formula, symmetry, system, method, remark, result
Zr₂TiCo₆P₆, Fmmm, -, optPBE-vdW, -, average DOS within approximately ±0.4 eV of the Fermi level 0.610 states/eV per atom; spin polarization around the Fermi energy -3.30 %; maximum local spin moment 0.494 μB
KIrS₂, R-3m, -, DFT (r2SCAN), -, harmonic mean of the directional hole effective masses 0.897 m₀
HfCrP, P-62m, "(10-10) surface, 5.7 Å film", PBEsol+DMFT, -, maximum long-time d-shell magnetic moment in the paramagnetic phase 1.991 μB; max. d-shell μ_inst 2.737 μB
Sc₆As₂SeS₃, C2, -, DFT (r2SCAN), -, "speed of sound (shear waves, polycrystal) 3.728 km s⁻¹; Debye temperature ΘD from the average sound velocity 460.6 K"
Sr₂CuO₃, Immm, "substitutional Ir impurity at the Sr site (IrSr), on 1 of 10 sublattice sites", hybrid DFT (HSE06), doubtful: the reference from which the result counts may be unsound, substitution energy E_sub 7.46 eV
YZnSbO, P4/nmm, -, BEEF-vdW, doubtful: the gap is so narrow that the bands may be inverted, electron effective mass 0.88 m₀
BaCoSi, P4/nmm, "neutral Ba interstitial, 24-atom cell, from the pure elements", DFT (PBEsol), -, E_f 2.09 eV
HfTaTi₂Se₈, C2/m, -, rev-vdW-DF2, -, average DOS within approximately ±0.4 eV of the Fermi level 0.435 states/eV per atom